DD-PBE0 on HSE06 geometries run on wurtzite GaN in P63mc, S on N's site next to a vacancy of N, charge +1, spin 1/2, about C1 symmetry, nucleus: Ga with 3 N at 1.95 to 1.96 Å and 1 Ga at 2.62 Å, 3.27 Å from the atom with the most spin finished: C_Q(⁶⁹Ga) = 31.2 MHz, Voronoi atomic spin population ρ = 0.096 electrons